{"formula": "CH2CHC* dissociation to CHCHC* and H* on Mo/Si-terminated t-MoSi2(110)", "xc": "rev-vdW-DF2", "carbon-hydrogen distance in the activated complex (bond being broken) [angstrom]": 1.48, "magnitude of the imaginary frequency at the transition state in the rigid-slab approximation [cm-1]": 1227, "q_ads(TS), net Bader charge [e]": -2.42, "ZPE(TS) − ZPE(reactant state) [eV]": -0.18}
{"formula": "CN* → C* + N* on the Si-terminated (110) surface of Mo5Si3", "xc": "RPBE//rev-vdW-DF2", "forward activation barrier from the adsorbed reactant [eV]": 2.25}
{"formula": "Hf7P4", "sg": "C2/m, #12", "xc": "rev-vdW-DF2", "highest phonon wavenumber, LO-TO splitting not included [cm-1]": 385, "zero-point vibrational energy (ZPVE) [eV atom⁻¹]": 0.035, "lattice vibrational entropy at T = 298 K per mol of formula units [J/(mol K)]": 352.9}
{"formula": "a-InGaZnO (In:Ga:Zn = 2:1:1)", "case": "O atom (neighbours In at 2.08 Å (which has 6 O), In at 2.16 Å (5 O), In at 2.26 Å (5 O), In at 2.26 Å (6 O)), undefected host, quenched structure no. 3, broadening width 1 eV, energies corrected to reproduce the experimental peak in ZnO", "xc": "r2SCAN with half a core hole", "remark": "not checked against measurements; a learned potential made the glass", "O K-edge absorption intensity at the top of peak 1 of 3 (as a cross section) [Mb]": 1.01, "σ_peak (O K-edge, 2nd of 3 peaks) [Mb]": 1.02, "oxygen K-edge X-ray absorption cross section at peak 3 of 3 [Mb]": 0.70}
{"formula": "amorphous HfO2 layer between (001)-oriented TiN electrodes with an additional 5.2 oxygen atoms per square nanometre", "case": "O atom (bonded to 1 Ti at 1.96 Å and 2 Hf at 2.09 to 2.24 Å; 2.3 Å from the defect's centre; 2.1 Å into the amorphous HfO2 from the electrode's outer plane) at an O vacancy (2.1 Å into the amorphous HfO2 from the electrode's outer plane) in a stack", "xc": "LAK ΔSCF on r2SCAN geometries", "remark": "atoms' shifts narrowly missed their lab check; one small model of the interface; the stack has a lower, rebuilt form", "ΔBE (O 1s, same atom, with defect minus without) [eV]": 0.43}
{"formula": "zinc blende Al0.75Sc0.25N with Hf on 12.5% of the cation sites and compensating vacancies on 4.17% of the cation sites", "case": "stress-free, one quasi-random Al28Sc12Hf6N48 cell", "xc": "HSE06 on r2SCAN+rVV10 geometries", "remark": "this method missed its lab check", "theoretical E_g (counting any defect levels) [eV]": 2.66}
{"formula": "SiO2 glass of ordinary density modelled by the bond-switching method", "case": "one He atom", "xc": "r2SCAN on r2SCAN+rVV10 geometries", "remark": "not checked against measurements; the glass is a bond-switching model", "median over 5 cells of the minimum solution energy (relative to the free gas, negative if bound) [eV]": -0.01}
{"formula": "InGaZnO4 (amorphous)", "case": "O atom (bonded to 3 In and 1 Ga; to 3 In without the defect; 2.74 Å from the defect) at interstitial H (charge -1; as H on metal; nearest metals Ga at 1.8 Å, In at 1.9 Å, Ga at 2.7 Å, Zn at 3.0 Å and In at 3.1 Å)", "xc": "HSE06 on r2SCAN geometries", "remark": "such values missed their lab check; a learned potential made the glass; usually not the lowest form at this charge; the sign means little, as η is near 1", "NQCC C_Q for ¹⁷O [MHz]": 3.61}